Calculated properties

formula; method; remark; log10 of the high-pressure rate constant in s⁻¹ (200 °C); log10 of the high-pressure rate constant in s⁻¹ (300 °C); log10 of the high-pressure rate constant in s⁻¹ (400 °C)
the gas-phase reaction As(iPr)3 → AsH(iPr)2 + propene; transition-state theory on PBE0-D3(BJ); not checked against measurements; -14.2; -9.3; -5.8
gas-phase reaction SbH2(OiPr) → SbH2(OH) + propene; transition-state theory on ωB97M(2)//PBE0-D3(BJ); not checked against measurements; -14.1; -9.2; -5.7
gas-phase reaction AlMe2Et → AlHMe2 + C2H4; transition-state theory on ωB97M(2)//PBE0-D3(BJ); not checked against measurements; -3.5; -0.8; 1.2
the gas-phase reaction SiCl3(OiPr) → SiHCl3 + Me2CO; transition-state theory on r2SCAN-D4//PBE0-D3(BJ); not checked against measurements; -17.3; -11.9; -8.2
gas-phase reaction SiH3(NiPr2) → SiH2 + HNiPr2; transition-state theory on ωB97M-V//PBE0-D3(BJ); not checked against measurements; -17.5; -12.1; -8.3
gas-phase reaction Si(NMe2)3(O2CH) → SiH(NMe2)3 + CO2; transition-state theory on ωB97M(2)//PBE0-D3(BJ); not checked against measurements; -12.4; -8.0; -4.9
gas-phase reaction Ti(nPr)(OMe)3 → TiH(OMe)3 + propene; transition-state theory on CCSD(T)//PBE0-D3(BJ); not checked against measurements; -3.7; -0.8; 1.3
gas-phase reaction GeMe3(OEt) → GeHMe3 + MeCHO; transition-state theory on CCSD(T)//PBE0-D3(BJ); not checked against measurements; -16.3; -11.1; -7.4
gas-phase reaction SnMe3(vinyl) → SnHMe3 + C2H2; transition-state theory on PBE0-D3(BJ); not checked against measurements; -22.0; -15.8; -11.4
the gas-phase reaction Ge(tBu)Cl3 → GeHCl3 + Me2C=CH2; transition-state theory on ωB97M(2)//PBE0-D3(BJ); not checked against measurements; -27.5; -20.4; -15.3
the gas-phase reaction SiH2Cl2 → SiCl2 + H2; transition-state theory on ωB97M(2)//PBE0-D3(BJ); not checked against measurements; -21.7; -15.5; -11.2
the gas-phase reaction GeMe3(NEtMe) → GeHMe3 + MeN=CHMe; transition-state theory on ωB97M-V//PBE0-D3(BJ); not checked against measurements; -21.3; -15.2; -10.9
the gas-phase reaction Zr(NHiPr)(NMe2)3 → ZrH(NMe2)3 + HN=CMe2; transition-state theory on CCSD(T)//PBE0-D3(BJ); "not checked against measurements; the saddle lies below the separated products"; -3.5; -0.6; 1.5
the gas-phase reaction SnCl3(NEtMe) → SnCl3(NHMe) + C2H4; transition-state theory on CCSD(T)//PBE0-D3(BJ); not checked against measurements; -16.9; -11.6; -7.9
the gas-phase reaction GeMe3(O2CH) → GeHMe3 + CO2; transition-state theory on PBE0-D3(BJ); not checked against measurements; -7.7; -4.1; -1.5
the gas-phase reaction W(NMe2)6 → WH(NMe2)5 + MeN=CH2; transition-state theory on PBE0-D3(BJ); not checked against measurements; -13.5; -8.7; -5.3
gas-phase reaction AlH2(NEt2) → AlH + HNEt2; transition-state theory on PBE0-D3(BJ); not checked against measurements; -16.0; -10.8; -7.2
the gas-phase reaction BiH2Me → BiH + CH4; transition-state theory on r2SCAN-D4//PBE0-D3(BJ); "not checked against measurements; the products need a change of spin"; -2.7; 0.1; 2.1
gas-phase reaction In(iBu)3 → InH(iBu)2 + Me2C=CH2; transition-state theory on ωB97M(2)//PBE0-D3(BJ); not checked against measurements; -1.7; 0.8; 2.6
gas-phase reaction Nb(OtBu)5 → Nb(OH)(OtBu)4 + Me2C=CH2; transition-state theory on ωB97M-V; not checked against measurements; -8.2; -4.3; -1.5
the gas-phase reaction GeMe3(OMe) → GeHMe3 + HCHO; transition-state theory on r2SCAN-D4//PBE0-D3(BJ); not checked against measurements; -15.2; -10.3; -6.8
gas-phase reaction Zn(NiPr2)2 → ZnH(NiPr2) + iPrN=CMe2; transition-state theory on ωB97M-V//PBE0-D3(BJ); not checked against measurements; -5.8; -2.4; 0.0
gas-phase reaction BiH2(vinyl) → BiH + C2H4; transition-state theory on CCSD(T)//PBE0-D3(BJ); "not checked against measurements; the products need a change of spin"; 0.1; 2.4; 4.0
the gas-phase reaction PbEt2 → PbHEt + C2H4; transition-state theory on r2SCAN-D4//PBE0-D3(BJ); "not checked against measurements; the saddle lies below the separated products"; 3.4; 5.1; 6.3
gas-phase reaction ZnCl(OMe) → ZnHCl + HCHO; transition-state theory on CCSD(T)//PBE0-D3(BJ); not checked against measurements; -4.4; -1.3; 0.9
gas-phase reaction Y(vinyl)3 → YH(vinyl)2 + C2H2; transition-state theory on ωB97M(2)//PBE0-D3(BJ); "not checked against measurements; the saddle lies below the separated products"; -3.8; -0.5; 1.6
gas-phase reaction AlEt3 → AlHEt2 + C2H4; transition-state theory on CCSD(T)//PBE0-D3(BJ); not checked against measurements; -1.8; 0.8; 2.6
gas-phase reaction Si(iBu)(OMe)3 → SiH(OMe)3 + Me2C=CH2; transition-state theory on ωB97M(2)//PBE0-D3(BJ); not checked against measurements; -21.6; -15.5; -11.2
gas-phase reaction SiH3(OCH2CF3) → SiH2 + CF3CH2OH; transition-state theory on ωB97M-V//PBE0-D3(BJ); not checked against measurements; -22.3; -16.0; -11.6
gas-phase reaction TeH(NMe2) → Te + HNMe2; transition-state theory on ωB97M-V//PBE0-D3(BJ); "not checked against measurements; the products need a change of spin"; -2.8; -0.1; 1.9
gas-phase reaction SeH(SMe) → Se + MeSH; transition-state theory on r2SCAN-D4//PBE0-D3(BJ); "not checked against measurements; the saddle lies below the separated products; the products need a change of spin"; -5.7; -2.0; 0.6
the gas-phase reaction Si(OiPr)4 → Si(OH)(OiPr)3 + propene; transition-state theory on r2SCAN-D4//PBE0-D3(BJ); not checked against measurements; -11.2; -6.7; -3.5